First-principles data

one added water molecule (whole or as two hydroxyls) in amorphous InGaZnO4 of low density (5.53 g/cm³), at a site beside a void where it rests at charge 0 as two hydroxyls, with O bonded to In at 2.14 Å, In at 2.21 Å, In at 2.26 Å, and O bonded to In at 2.14 Å, In at 2.20 Å, Fermi level at the conduction band minimum, against water vapour
functional: DD-PBE0
remark: a learned potential made the glass; not checked against measurements, and a related check on crystals missed; without dispersion; one site in one model
defect formation energy E^f[X^q] for q = 0: -1.32 eV

a-SiO₂ with 4.1 Si-CH₃ groups/nm², etch step (*O)2Si(CH3)2 + HF(g) → (*O)2SiF(CH3) + CH4(g) (HF replacing CH3), Si center, neighbors before reaction O (1.64 Å), O (1.65 Å), C (1.84 Å) and C (1.85 Å), scission of the 1.84 Å bond, 1.45 nm² cell
functional: r2SCAN+rVV10
remark: one patch of a glass that a learned potential made; one site of one small amorphous model
E_HOMO (slab, before reaction, vs. vacuum): -7.25 eV
slab LUMO energy vs. vacuum before the reaction step: -1.11 eV
difference in outward supercell dipole between the transition state and the starting surface (TS minus surface): -0.27 e Å